First-principles data

Within HSE06 on r²SCAN geometries (VASP), Bi on Si's site at the stacking fault (4,1) on (0001) in SiC in P63mc (4H polytype, Zhdanov numbers counted towards the Si face, charge +1) (remark: not checked against measurements; uncertain by about 0.005 eV from the potential step across the fault) is found to have a segregation energy (on the site nearest the fault plane, negative if bound, from the bulk's hexagonal site, from the side of the polar fault on which the guest's energy is lower) of 0.141 eV and a segregation energy (on the lowest site near the fault, negative if bound, from the bulk's hexagonal site, from the side of the polar fault on which the guest's energy is lower) of 0.064 eV.
Within RPBE on r²SCAN geometries, W substituting for Ru at the unstable stacking fault for 1/3[-12-10] slip on (10-10) in Ru in P63/mmc (remark: not checked against measurements; the reference site may not be converged) is found to have a segregation energy (on the site nearest the fault plane, negative if bound) of -0.197 eV.